Computed values

According to PBEsol, Na6AgO2Cl (P4/mmm, no. 123) has a density of 2.79 g/cm³. According to PBE, LiLaPdPb (F-43m, no. 216) has a density of 8.64 g/cm³, an energy above competing phases of 18 meV/atom and a cohesive energy of 3.75 eV/atom. At the r²SCAN+U+rVV10 level, NbVCl6 (P-31m, no. 162) shows a density of 3.02 g/cm³ and an energy above competing phases of 41 meV/atom. According to PBE, ScFeGe (P-62m, no. 189) has a density of 5.96 g/cm³, an energy above competing phases of 3 meV/atom, a cohesive energy of 4.82 eV/atom and a states at Fermi level of 0.84 per eV per atom. According to r2SCAN, Ca3Mn3SnGe2 (P-62m) has a density of 4.58 g/cm³, a cohesive energy of 3.50 eV/atom and a states at Fermi level of 0.064 per eV per atom. According to r²SCAN+rVV10, VO(PO4) (vanadyl phosphate) (P4/n, no. 85) has a density of 3.51 g/cm³, an energy above competing phases of -90 meV/atom and a cohesive energy of 5.72 eV/atom. At the r²SCAN+rVV10 level, rock-salt RbBr (Fm-3m) shows a density of 3.42 g/cm³, an energy above competing phases of -312 meV/atom and a cohesive energy of 3.14 eV/atom. Measurements on it find a density of 3.351 g/cm³ (NaCl structure, 295 K) and a cohesive energy of 3.03 eV per atom (heats of formation). According to r2SCAN, Sc2Al3F15 (P-6m2) has a density of 2.12 g/cm³ and a cohesive energy of 5.52 eV/atom.